{"formula": "Cl adatom on Si-terminated IrSi(011) (axes b < a < c) at an Si precoverage of 7.6 nm⁻²", "case": "simulation cell of 1.57 nm² in the surface plane", "xc": "RPBE//rev-vdW-DF2", "remark": "the same calculation in rev-vdW-DF2 missed its lab check on clean surfaces; the surface itself rearranges", "surface binding energy of the adsorbate, Eb (negative if bound) [eV]": -3.26, "adsorption energy relative to that on the clean surface (positive = destabilized) [eV]": 0.03}
{"formula": "4H-SiC", "sg": "P63mc", "case": "Be–F defect pair (Be_Si–F_i), 4H polytype, charge 0, spin 1/2, on the hexagonal site of Si, about Cs symmetry, nucleus: Si with 4 C at 1.88 to 1.89 Å, 4.54 Å from the atom with the most spin", "xc": "PBEsol on HSE06 geometries", "remark": "the isotropic part lacks core polarization", "isotropic hyperfine interaction with the ²⁹Si nucleus [MHz]": -7.89, "²⁹Si anisotropic hyperfine parameter b (with A∥ = a + 2b) [MHz]": -1.71}
{"formula": "the reaction CH2* → CH* + H* on Si-terminated TaSi2(10-12) precovered with 15.7 Si per nm²", "case": "1.53 nm² cell", "xc": "optB88-vdW//rev-vdW-DF2", "remark": "the same calculation in rev-vdW-DF2 missed its lab check on clean surfaces' barriers; the layer has a lower arrangement that the search missed; the barrier may be too high, as the path starts above the reactants' lowest state; the surface itself rearranges; the layer is metastable; only an estimate, as no saddle converged", "energy barrier for the surface reaction from the adsorbed initial state [eV]": 1.97, "ΔΔE_TS (covered − clean, each vs. gas phase) [eV]": 0.63}
{"formula": "W–O bond cleavage in WO2(OH)-OWO2OH (a cluster model of WO3) by F⁻ in aqueous solution", "case": "3 additional explicit water molecules, 1 M etchant, alternative to the lowest pathway found, incoming group binds to the metal first", "xc": "PBE0-D3(BJ)/SMD//B3LYP-D4", "remark": "this method missed its lab check; the metal has fewer neighbors than in many solids, so may react far more easily than its film; the metal may hold too few waters; ωB97M-V's barriers on metals are below measured ones; forms with a further bridge, which can be much lower, were left out", "ΔG‡ at 25 °C (maximum rise in G from the reactants or any prior minimum) [kJ/mol]": 51.9}
{"formula": "ZnTe (F-43m) with I on 6.25% of the Te sites (1.1×10²¹ cm⁻³)", "case": "periodic array of neutral dopants, at the undoped r2SCAN+rVV10 lattice, no spin-orbit coupling", "xc": "TASK on r²SCAN geometries", "remark": "not checked against measurements", "free-electron density normalized to the dopant density (n/N_dop)": 1}
{"formula": "shorted metal-ferroelectric-metal structure of Pca2_1 Hf0.5Zr0.5O2(001) with Ti-terminated TiN(111) as top and bottom electrodes", "case": "8 cation planes thick, ordered alloy, rock-salt TiN strained to fit the film, abrupt single-domain model, polarization counted from cubic fluorite, with Nb in place of the metal of the electrode's first plane at its top interface, polarized away from the top interface, planes counted from the interface that the polarization points away from", "xc": "r²SCAN+rVV10", "remark": "not checked against measurements; the film became distorted at an interface", "out-of-plane component of the cation–anion relative polar displacement for cation layer 2 [Å]": 0.24, "out-of-plane component of the cation–anion relative polar displacement for cation layer 3 [Å]": 0.26, "out-of-plane component of the cation–anion relative polar displacement for cation layer 4 [Å]": 0.26, "out-of-plane component of the cation–anion relative polar displacement for cation layer 5 [Å]": 0.26, "out-of-plane component of the cation–anion relative polar displacement for cation layer 6 [Å]": 0.26, "out-of-plane component of the cation–anion relative polar displacement for cation layer 7 [Å]": 0.17}
{"formula": "clean Ru(0001)", "case": "O atom (bonded to C and Si) of intact adsorbed Si(nPr)(OMe)3, θ = 0.63 nm⁻²", "xc": "RPBE ΔSCF on r²SCAN+rVV10 geometries", "remark": "its lab check passed, but had no case like this", "O 1s core-level binding energy relative to EF (calibrated against one experimental peak) [eV]": 533.04}
{"formula": "pristine p(2×2)-reconstructed Ge(100) with buckled dimers", "case": "Si atom (in Cl3Si; bonded to 3 Cl, and to Ge of the surface) of the adsorbed product of the step SiCl3* → SiCl2* + Cl* (earlier: Si2Cl6 dissociates at its bond to SiCl3; SiCl3 = trichlorosilyl), θ = 0.78 nm⁻²", "xc": "PBEsol ΔSCF on r²SCAN+rVV10 geometries", "remark": "its lab check passed, but had no case like this; the product may have lower forms", "Si 2p3/2 core-level binding energy (CLBE, from the surface's pre-adsorption vacuum level, aligned to one measured peak) [eV]": 106.83}
{"formula": "amorphous indium gallium zinc oxide with an atomic ratio of In:Ga:Zn = 1:4:1", "case": "O atom (bonded to 1 In and 2 Ga at 1.83 to 2.18 Å), quenched structure 6, no defects", "xc": "r²SCAN with semicore states", "remark": "such values missed their lab check; a learned potential made the glass", "¹⁷O quadrupole coupling constant (C_Q) [MHz]": -4.84}
{"formula": "V2AlC", "sg": "P63/mmc", "case": "Mn on V's site", "xc": "PBEsol on r²SCAN geometries", "Mn site moment, m(Mn) [Bohr magnetons]": 1.12}
{"formula": "substitutional fluorine impurity (F_O) in an amorphous oxide of In and Zn in the atomic ratio 1:5", "case": "O site, d(O–Zn) = 1.98, 2.01 Å and d(O–In) = 2.16, 2.23 Å in the pristine structure", "xc": "r2SCAN meta-GGA", "remark": "a learned potential made the glass; not checked against measurements; one site in one model", "Fermi level, counted upwards from the conduction band minimum, at which the ion takes two electrons and parts into a neutral O vacancy and a distant ion (charge +1) [eV]": 0.94}
{"formula": "elementary step CHCCHC* → CCHC* + CH* on Ir(111) at an O precoverage of 5.8 nm⁻²", "case": "simulation cell of 1.03 nm² in the surface plane", "xc": "rev-vdW-DF2", "remark": "the barrier may be too high, as the path starts above the reactants' lowest state; the layer rearranges into a higher form than its reference, and a lower one may exist", "dTS(C–C) of the breaking bond [Å]": 2.30, "absolute value of the transition-state imaginary frequency, frozen slab [cm^-1]": 211, "net charge on the adsorbate at the saddle point (Bader partitioning) [e]": -0.76, "ZPE correction to the forward barrier [eV]": -0.06}